DFT results

- amorphous Ga-Zn oxide (Ga:Zn = 2:1), Ga atom (bonded to 4 O; 3.49 Å from the defect) at an O vacancy (charge +2; the missing O was bonded to 2 Ga and 1 Zn; nearest metals Ga at 1.9 Å, Ga at 2.2 Å, Zn at 2.5 Å, Ga at 3.4 Å and Ga at 3.5 Å): HSE06 on r2SCAN geometries (remark: such values missed their lab check; a learned potential made the glass) quadrupole coupling C_Q of ⁷¹Ga -12.2 MHz
- Lu-doped polar orthorhombic ZrO2 (Pca2₁) with Lu on 6.25% of cation sites and charge-compensating vacancies on 1.56% of O sites, film orientation (001), biaxial strain -2%, one Zr30Lu2O63 SQS, switching path: uniform, polar ↔ spacer layer swap: HSE06 on r2SCAN+rVV10 geometries theoretical band gap (at the transition state) 5.15 eV